Calculated properties

Task: estimate the PBE result for LaYFe2O6 (space group P4/mmm).
Answer: formation energy -2.26 eV per atom

Q: What does optB88-vdW give for Bi1 S3 Sb1 (space group C2) ((001)-plane biaxial strain: +3%, cell clamped out of plane)?
A: The hole mass (harmonic mean over directions) is 0.724 m_e.

Task: estimate the PBE+U result for Eu3 Sb3 Sm2 (space group P6₃/mcm).
Answer: volume 32.5 Å³ per atom

Q: What does PET-MAD-S 1.6+D3(BJ) (machine-learned potential) give for Se1 Zn1 (space group P4/nmm) (-1.5% biaxial strain parallel to (001))?
A: The lowest optical phonon at the zone centre (negative if imaginary) is 92.69 cm⁻¹.

Q: What does RPBE give for Ge1 Ni1 Pd1 Si1 (space group P4mm) (-0.8% biaxial strain parallel to (100))?
A: The density of states within about 0.2 eV of the Fermi level is 0.293 states/eV per atom.

Q: What does PBE+U give for Fe1 Li4 O12 Te3 (space group P2)?
A: The formation energy is -1.81 eV per atom.

Task: estimate the PBE result for ScInN2 (space group P4/mmm).
Answer: volume 12.3 Å³ per atom

Q: What does PBEsol give for KLaTi2O6 (space group P4/mmm) (+1.2% shear strain between [100] and [001]) (remark: doubtful)?
A: The mean electron effective mass is 0.60 electron masses.